Simulation summary

| formula | case | functional | remark | result |
|---|---|---|---|---|
| bare NiSi(010), in the setting Pnma, whose b is the shortest axis | tricarbonyl(2,3-dimethylbutadiene)ruthenium adsorbed, 1.13 nm² cell, gas at 10 Pa | transition-state theory on optB88-vdW//r²SCAN+rVV10 | not checked against measurements; a lower, reacted state exists; includes a rearrangement of the surface; the slab has a lower form | log10 of the equilibrium fractional coverage by the intact molecule, ignoring reactions (250 °C) -0.4 |
| clean W(110) | (cyclopentadienyl)tris(dimethylamido)zirconium adsorbed on a full inhibitor layer of butanethiol (bound by BuSH → C4H9S* + ½ H2; 6.1 per nm²), 1.48 nm² slab cell, gas phase at 10 Pa | transition-state theory on optB88-vdW//r²SCAN+rVV10 | not checked against measurements; with estimated vibrations | log10 of the equilibrium fractional coverage by the intact molecule, ignoring reactions (250 °C) -9.3 |
| pristine TiN(100) | MoCl5 adsorbed on a full inhibitor layer of acetone (bound by acetone → C3H5O* + ½ H2; 3.4 per nm²), 1.78 nm² slab cell, gas phase at 10 Pa | transition-state theory on rev-vdW-DF2//r²SCAN+rVV10 | not checked against measurements; with estimated vibrations | log10 of the equilibrium fractional coverage by the intact molecule, ignoring reactions (400 °C) -0.4 |
| clean Mo(110) | (1,3-cyclohexadiene)(p-cymene)ruthenium adsorbed, 1.12 nm² slab cell, gas phase at 10 Pa | transition-state theory on rev-vdW-DF2//r²SCAN+rVV10 | this method missed its lab check on desorption; crowded by its periodic images; the adsorbed molecule has a nearly broken bond | log10 of the equilibrium fractional coverage by the intact molecule, ignoring reactions (250 °C) 0.0 |
| bare Co(0001) | tetrakis(dimethylamido)hafnium adsorbed on a full inhibitor layer of butanal (bound by butanal → C4H7O* + ½ H2; 6.1 per nm²), less one molecule per cell,, 1.47 nm² cell, gas at 10 Pa | transition-state theory on r²SCAN+rVV10 | not checked against measurements; the reference layer relaxed to a lower form; with estimated vibrations | log10 of the equilibrium fractional coverage by the intact molecule, ignoring reactions (250 °C) -10.8 |
| bare C54-TiSi2(001) | H2 adsorbed on a full inhibitor layer of pyridine (bound by pyridine → C5H4N* + H*; 3.8 per nm²), 1.57 nm² cell, gas at 10 Pa | transition-state theory on optB88-vdW//r²SCAN+rVV10 | r2SCAN+rVV10 missed its lab check on layers' densities and losses; may be too slow, as its settled product isn't used; the slab has a lower form | log10 of the equilibrium fractional coverage by the intact molecule, ignoring reactions (250 °C) -10.2 |
| θ-TaN(0001) surface with NH at full coverage in place of the next N layer | tetrakis(dimethylamido)hafnium adsorbed, 0.89 nm² slab cell, gas phase at 10 Pa | transition-state theory on rev-vdW-DF2//r²SCAN+rVV10 | not checked against measurements; a structure isn't fully relaxed; its electronic state is in doubt | log10 of the equilibrium fractional coverage by the intact molecule, ignoring reactions (250 °C) -8.8 |
| a-HfO₂ with a surface OH coverage of 6.7 per nm² | tetraisopropoxohafnium adsorbed, 2.39 nm² slab cell, gas phase at 10 Pa | transition-state theory on HSE06-D3(BJ)//r²SCAN+rVV10 | not checked against measurements; one patch of a glass that a learned potential made | log10 of the equilibrium fractional coverage by the intact molecule, ignoring reactions (250 °C) 0.0 |
| (0001)-oriented 4H-SiC whose topmost Si atoms each carry one OH | bis(cyclopentadienyl)ruthenium adsorbed, 0.98 nm² slab cell, gas phase at 10 Pa | transition-state theory on HSE06-D3(BJ)//r²SCAN+rVV10 | not checked against measurements; on the hexagonally stacked one of this polytype's two terraces | log10 of the equilibrium fractional coverage by the intact molecule, ignoring reactions (250 °C) -7.5 |
| hydroxylated hexagonal La2O3(0001), with 10.0 OH per nm² | RuO4 adsorbed, 1.20 nm² cell, gas at 10 Pa | transition-state theory on HSE06-D3(BJ)//r²SCAN+rVV10 | not checked against measurements; an electron probably moves on adsorption; its electronic state is in doubt; the slab has a lower form; the surface has many forms, and lower ones may exist | log10 of the equilibrium fractional coverage by the intact molecule, ignoring reactions (250 °C) -3.8 |
| clean Ru(0001) | tetrakis(dimethylamido)hafnium adsorbed on a full inhibitor layer of (diethylamino)trimethylsilane (bound by SiMe3(NEt2) → SiC7H18N* + ½ H2; 1.9 per nm²), less one molecule per cell,, 1.57 nm² slab cell, gas phase at 10 Pa | transition-state theory on r²SCAN+rVV10 | not checked against measurements; the inhibitors move aside, over an unknown barrier; with estimated vibrations | log10 of the equilibrium fractional coverage by the intact molecule, ignoring reactions (250 °C) 0.0 |
| bare Cu(111) | tricarbonyl(trimethylenemethane)ruthenium adsorbed on a full inhibitor layer of 2,2,6,6-tetramethyl-3,5-heptanedione (enol) (bound by Hthd → C11H19O2* + ½ H2; 1.3 per nm²), 1.48 nm² cell, gas at 10 Pa | transition-state theory on r²SCAN+rVV10 | not checked against measurements; the inhibitors move aside, over an unknown barrier; with estimated vibrations | log10 of the equilibrium fractional coverage by the intact molecule, ignoring reactions (250 °C) -7.2 |
| a-InGaZnO₄ with a surface OH coverage of 6.9 per nm² | methoxo(methyl)bis(methylcyclopentadienyl)hafnium adsorbed, 1.16 nm² slab cell, gas phase at 10 Pa | transition-state theory on ωB97M-V//r²SCAN+rVV10 | not checked against measurements; one patch of a glass that a learned potential made; the slab has a lower form | log10 of the equilibrium fractional coverage by the intact molecule, ignoring reactions (250 °C) -3.2 |
| a-TiO₂ with a surface OH coverage of 4.1 per nm² | bis(acetylacetonato)dicarbonylruthenium adsorbed, 1.46 nm² slab cell, gas phase at 10 Pa | transition-state theory on optB88-vdW//r²SCAN+rVV10 | not checked against measurements; a lower, reacted state exists; one patch of a glass that a learned potential made | log10 of the equilibrium fractional coverage by the intact molecule, ignoring reactions (250 °C) -3.3 |
| dimerized Si(100)-(2×1) slab bearing one NH₂ per dimer along one side of the row and one H per dimer along the other | bis(ethylcyclopentadienyl)ruthenium adsorbed on a full inhibitor layer of butanethiol (bound by BuSH + NH2* → C4H9S* + NH3; 3.4 per nm²), 1.18 nm² slab cell, gas phase at 10 Pa | transition-state theory on optB88-vdW//r²SCAN+rVV10 | not checked against measurements; with estimated vibrations | log10 of the equilibrium fractional coverage by the intact molecule, ignoring reactions (250 °C) -6.6 |
| amorphous Si₃N₄ with 4.3×10¹⁴ cm⁻² NH₂ and 4.3×10¹⁴ cm⁻² NH | bis(N,N'-diisopropylacetamidinato)cobalt adsorbed, 2.33 nm² slab cell, gas phase at 10 Pa | transition-state theory on ωB97M-V//r²SCAN+rVV10 | not checked against measurements; one patch of a glass that a learned potential made; the slab has a lower form | log10 of the equilibrium fractional coverage by the intact molecule, ignoring reactions (250 °C) -2.8 |
| amorphous WO₃ with an OH density of 4.1 nm⁻², as a model of native W oxide | MoO2Cl2 adsorbed on a full inhibitor layer of butylphosphonic acid (bound by BuPO3H2 + OH* → PC4H10O3* + H2O; 1.4 per nm²), less one molecule per cell,, 1.46 nm² slab cell, gas phase at 10 Pa | transition-state theory on optB88-vdW//r²SCAN+rVV10 | not checked against measurements; one patch of a glass that a learned potential made; with estimated vibrations | log10 of the equilibrium fractional coverage by the intact molecule, ignoring reactions (400 °C) -7.5 |
| methylated amorphous SiO2 (a model of SiOCH), with 2.8 Si-CH3 and 1.4 OH per nm², carrying the product of O-H* + Ru(EtCp)(NC4H4) → O-Ru(EtCp)* + pyrrole | H2 adsorbed, 1.45 nm² slab cell, gas phase at 10 Pa | transition-state theory on optB88-vdW//r²SCAN+rVV10 | not checked against measurements; one patch of a glass that a learned potential made; the reference surface relaxed to a lower form; the slab may have a lower form | log10 of the equilibrium fractional coverage by the intact molecule, ignoring reactions (250 °C) -6.4 |
| hydroxylated monoclinic ZrO₂(1̄11) facet bearing 4.5 bridging OH groups per square nanometer | tricarbonyl(trimethylenemethane)ruthenium adsorbed on a full inhibitor layer of ethanol (bound by EtOH + OH* → C2H5O* + H2O; 4.5 per nm²), 1.33 nm² slab cell, gas phase at 10 Pa | transition-state theory on optB88-vdW//r²SCAN+rVV10 | not checked against measurements; with estimated vibrations | log10 of the equilibrium fractional coverage by the intact molecule, ignoring reactions (250 °C) -7.7 |
| amorphous Al2O3 with 7.2 OH per nm² | isopropoxodimethylaluminium adsorbed on a full inhibitor layer of (dimethylamino)trimethylsilane (bound by SiMe3(NMe2) + H* → SiC3H9* + C2H7N; 2.7 per nm²), 1.11 nm² cell, gas at 10 Pa | transition-state theory on optB88-vdW//r²SCAN+rVV10 | not checked against measurements; one patch of a glass that a learned potential made; the slab has a lower form; with estimated vibrations | log10 of the equilibrium fractional coverage by the intact molecule, ignoring reactions (250 °C) -4.6 |
| wz-CoO(0001) with 5.7 bridging OH nm⁻², as a model of the native oxide on cobalt | bis(ethylcyclopentadienyl)ruthenium adsorbed on a full inhibitor layer of 3-hexyne (bound by hexyne + H* → C6H11*; 2.8 per nm²), less one molecule per cell,, 1.40 nm² slab cell, gas phase at 10 Pa | transition-state theory on HSE06-D3(BJ)//r²SCAN+rVV10 | not checked against measurements; with estimated vibrations | log10 of the equilibrium fractional coverage by the intact molecule, ignoring reactions (250 °C) -6.3 |